Compound; Space group; Case; Theory; Remark; Result
Ru₂Al₃; I4/mmm; isolated 0.71 nm thick (001) slab, 5 atomic layers thick, Al surface and Ru subsurface layers on each side, 1.26 Å apart before relaxation; RPBE on rescaled r²SCAN geometries; not checked against measurements; "per-atom excess energy E_exc vs. bulk (0 K) 0.304 eV per atom; excess energy normalized by the nominal surface area at 0 K 1.26 J/m2"
Ni2Al3; P-3m1; free-standing 2.84 nm thick (10-10) film, 25 atomic layers, both faces Al-terminated; RPBE on rescaled r²SCAN geometries; not checked against measurements; "energy per atom relative to the bulk crystal at 0 K (excess atoms referenced to Al metal) 0.083 eV per atom; surface energy per nominal area at 0 K (excess atoms referenced to Al metal) 1.35 J/m2"
Al₃Ti; I4/mmm; free-standing [001] nanowire (d = 0.43 nm), D0₂₂ phase, 8 atoms per 1D unit cell, Al₆Ti₂; r2SCAN; "not checked against measurements; partly reconstructed from the ideal cut; magnetic here, unlike the bulk, perhaps spuriously"; "per-atom excess energy E_exc vs. bulk (0 K) 1.855 eV per atom; excess energy normalized by the nominal surface area at 0 K 2.05 J/m2"
Ti; P63/mmc; free-standing 2.9 nm thick (10-11) film, 26 atomic layers, both faces Ti-terminated and cut 0.37 Å above the next layer; r2SCAN; "not checked against measurements; magnetic here, unlike the bulk, perhaps spuriously"; "per-atom excess energy E_exc vs. bulk (0 K) 0.146 eV per atom; excess energy normalized by the nominal surface area at 0 K 1.96 J/m2"
Pd₂Al₃; P-3m1; free-standing [0001] nanowire (d = 0.44 nm), Al₃Pd₂ per period, 5 atoms in total; PBEsol on rescaled r²SCAN geometries; not checked against measurements; "per-atom excess energy E_exc vs. bulk (0 K) 1.529 eV per atom; excess energy normalized by the nominal surface area at 0 K 1.72 J/m2"